Simulation summary

Calculations on Zr3TiN4 (space group C2/m) with r²SCAN yield a relative spread of the superconducting gap over the Fermi surface (r2SCAN, with any SOC correction) of 41 %, a London penetration depth λL in the clean limit of 36 nm, a clean-limit coherence length (r2SCAN, with any SOC correction) of 47 nm, a λ⟨ω²⟩ (r2SCAN, with any SOC correction) of 1119 meV² and a r2SCAN logarithmically averaged phonon energy ħω_log, with the spin-orbit coupling correction if any of 28.0 meV.
Calculations on intermetallic CuBe4 (space group No. 11) with r²SCAN yield a relative spread of the superconducting gap over the Fermi surface (r2SCAN, with any SOC correction) of 60 %, a clean-limit λL (r2SCAN, SOC-corrected where applicable) of 33 nm, a clean-limit coherence length (r2SCAN, with any SOC correction) of 667 nm, a λ⟨ω²⟩ (r2SCAN, with any SOC correction) of 1126 meV² and an electron-phonon-coupling-weighted log-average phonon energy of 40.1 meV.
Calculations on Ti6O (space group P-31c) with r²SCAN yield a relative spread of the superconducting gap over the Fermi surface (r2SCAN, with any SOC correction) of 122 %, a clean-limit λL (r2SCAN, SOC-corrected where applicable) of 110 nm, a clean-limit coherence length (r2SCAN, with any SOC correction) of 228 nm, a λ⟨ω²⟩ (r2SCAN, with any SOC correction) of 236 meV² and a r2SCAN logarithmically averaged phonon energy ħω_log, with the spin-orbit coupling correction if any of 16.4 meV.
Calculations on Zr4BN3 (space group No. 221) with r²SCAN yield a relative spread of the superconducting gap over the Fermi surface (r2SCAN, with any SOC correction) of 62 %, a clean-limit λL (r2SCAN, SOC-corrected where applicable) of 47 nm, a clean-limit coherence length (r2SCAN, with any SOC correction) of 111 nm, a λ⟨ω²⟩ (r2SCAN, with any SOC correction) of 1065 meV² and a r2SCAN logarithmically averaged phonon energy ħω_log, with the spin-orbit coupling correction if any of 31.1 meV.
Calculations on intermetallic MgAl3 (space group No. 156) with r²SCAN yield a relative spread of the superconducting gap over the Fermi surface (r2SCAN, with any SOC correction) of 31 %, a clean-limit λL (r2SCAN, SOC-corrected where applicable) of 37 nm, a clean-limit coherence length (r2SCAN, with any SOC correction) of 663 nm, a λ⟨ω²⟩ (r2SCAN, with any SOC correction) of 271 meV² and an electron-phonon-coupling-weighted log-average phonon energy of 17.7 meV.
Calculations on intermetallic Zr2Nb2Zn (space group No. 123) with r²SCAN yield a relative spread of the superconducting gap over the Fermi surface (r2SCAN, with any SOC correction) of 56 %, a clean-limit λL (r2SCAN, SOC-corrected where applicable) of 62 nm, a clean-limit coherence length (r2SCAN, with any SOC correction) of 47 nm, a λ⟨ω²⟩ (r2SCAN, with any SOC correction) of 222 meV², a r2SCAN logarithmically averaged phonon energy ħω_log, with the spin-orbit coupling correction if any of 14.6 meV and a pair-breaking current density in the absence of defects of 56 MA/cm².
Calculations on YSc2Zr2N5 (yttrium scandium zirconium nitride) (space group No. 12) with r²SCAN yield a relative spread of the superconducting gap over the Fermi surface (r2SCAN, with any SOC correction) of 98 %, a clean-limit λL (r2SCAN, SOC-corrected where applicable) of 43 nm, a clean-limit coherence length (r2SCAN, with any SOC correction) of 839 nm, a λ⟨ω²⟩ (r2SCAN, with any SOC correction) of 858 meV² and an electron-phonon-coupling-weighted log-average phonon energy of 38.9 meV.
Calculations on Ti4CN3 (space group No. 166) with r²SCAN yield a relative spread of the superconducting gap over the Fermi surface (r2SCAN, with any SOC correction) of 44 %, a clean-limit λL (r2SCAN, SOC-corrected where applicable) of 39 nm, a clean-limit coherence length (r2SCAN, with any SOC correction) of 94 nm, a λ⟨ω²⟩ (r2SCAN, with any SOC correction) of 1184 meV² and a r2SCAN logarithmically averaged phonon energy ħω_log, with the spin-orbit coupling correction if any of 36.3 meV.
With r²SCAN, we obtain for Ti5ON4 (space group No. 12) a relative spread of the superconducting gap over the Fermi surface (r2SCAN, with any SOC correction) of 43 %, a clean-limit λL (r2SCAN, SOC-corrected where applicable) of 49 nm, a clean-limit coherence length (r2SCAN, with any SOC correction) of 27 nm, a λ⟨ω²⟩ (r2SCAN, with any SOC correction) of 1252 meV², a r2SCAN logarithmically averaged phonon energy ħω_log, with the spin-orbit coupling correction if any of 32.8 meV and a pair-breaking current density in the absence of defects of 155 MA/cm².
With r²SCAN, we obtain for Ti4NbC3N2 (space group No. 71) a relative spread of the superconducting gap over the Fermi surface (r2SCAN, with any SOC correction) of 73 %, a clean-limit λL (r2SCAN, SOC-corrected where applicable) of 45 nm, a clean-limit coherence length (r2SCAN, with any SOC correction) of 83 nm, a λ⟨ω²⟩ (r2SCAN, with any SOC correction) of 1348 meV² and an electron-phonon-coupling-weighted log-average phonon energy of 38.2 meV.
With r²SCAN, we obtain for TiMo2C2 (titanium molybdenum carbide) (space group No. 63) a relative spread of the superconducting gap over the Fermi surface (r2SCAN, with any SOC correction) of 41 %, a clean-limit λL (r2SCAN, SOC-corrected where applicable) of 63 nm, a clean-limit coherence length (r2SCAN, with any SOC correction) of 13 nm, a λ⟨ω²⟩ (r2SCAN, with any SOC correction) of 1027 meV² and a r2SCAN logarithmically averaged phonon energy ħω_log, with the spin-orbit coupling correction if any of 18.6 meV.
Calculations on intermetallic ScZr3MoTc7 (space group No. 8) with r²SCAN yield a relative spread of the superconducting gap over the Fermi surface (r2SCAN, with any SOC correction) of 23 %, a clean-limit λL (r2SCAN, SOC-corrected where applicable) of 84 nm, a ξ0 (clean limit) of 10 nm, a λ⟨ω²⟩ (r2SCAN, with any SOC correction) of 381 meV² and a r2SCAN logarithmically averaged phonon energy ħω_log, with the spin-orbit coupling correction if any of 14.5 meV.
Calculations on V3BN (space group No. 62) with r²SCAN yield a relative spread of the superconducting gap over the Fermi surface (r2SCAN, with any SOC correction) of 50 %, a clean-limit λL (r2SCAN, SOC-corrected where applicable) of 72 nm, a clean-limit coherence length (r2SCAN, with any SOC correction) of 191 nm, a λ⟨ω²⟩ (r2SCAN, with any SOC correction) of 791 meV² and an electron-phonon-coupling-weighted log-average phonon energy of 34.5 meV.
Calculations on Ti2MoC2N (space group No. 166) with r²SCAN yield a relative spread of the superconducting gap over the Fermi surface (r2SCAN, with any SOC correction) of 127 %, a clean-limit λL (r2SCAN, SOC-corrected where applicable) of 95 nm, a clean-limit coherence length (r2SCAN, with any SOC correction) of 193 nm, a λ⟨ω²⟩ (r2SCAN, with any SOC correction) of 757 meV² and a r2SCAN logarithmically averaged phonon energy ħω_log, with the spin-orbit coupling correction if any of 31.2 meV.
With r²SCAN, we obtain for Zr3BN (space group Cmcm) a relative spread of the superconducting gap over the Fermi surface (r2SCAN, with any SOC correction) of 68 %, a clean-limit λL (r2SCAN, SOC-corrected where applicable) of 77 nm, a clean-limit coherence length (r2SCAN, with any SOC correction) of 174 nm, a λ⟨ω²⟩ (r2SCAN, with any SOC correction) of 484 meV² and a r2SCAN logarithmically averaged phonon energy ħω_log, with the spin-orbit coupling correction if any of 23.7 meV.